AgTi (space group P-6m2) | r2SCAN | theoretical density: 7.483 g/cc | nearest-neighbor distance averaged over all atoms: 2.864 Å | length of lattice vector a: 2.919 Å | c-axis length: 14.05 Å | average Ag-site bond length (12 nearest neighbors): 2.921 Å
La3Au3SbAs2H3 (space group R3) | HSE06 | theoretical density: 9.131 g/cc | nearest-neighbor distance averaged over all atoms: 2.187 Å | length of lattice vector a: 7.657 Å | c-axis length: 13.78 Å | mean interatomic distance between arsenic and its 3 nearest neighbouring atoms: 2.590 Å | mean interatomic distance between antimony and its 3 nearest neighbouring atoms: 2.764 Å
Sc2HfTe4 (space group Cmmm) | r2SCAN | theoretical density: 6.572 g/cc | nearest-neighbor distance averaged over all atoms: 2.902 Å | length of lattice vector a: 8.384 Å | unit-cell parameter b: 11.55 Å | c-axis length: 4.064 Å | mean first-shell distance ⟨R⟩ for the Te site: 2.916 Å
Zn6In2N (space group Fm-3m) | r2SCAN | theoretical density: 7.482 g/cc | nearest-neighbor distance averaged over all atoms: 2.357 Å | length of lattice vector a: 8.265 Å | mean first-shell distance ⟨R⟩ for the Zn site: 2.194 Å